DFT results

Q: What does r2SCAN meta-GGA give for Ag₄LiF₅ (space group I4) (no spin)?
A: The computed energy band gap is 0.63 eV.

Q: What does r2SCAN meta-GGA give for Bi2GeTeO8 (space group C2)?
A: The volume per atom is 13.0 Å³/atom.